First-principles data

PET-OMat-S (machine-learned potential) gives orthorhombic As4 Ga1 In4 N1 (space group Imm2, #44) (remark: doubtful: the cell and its end members may not have kept one structure) a formation energy referenced to the Imm2 phases of GaIn<sub>4</sub>N<sub>5</sub> and GaIn<sub>4</sub>As<sub>5</sub> of 128.1 meV atom⁻¹.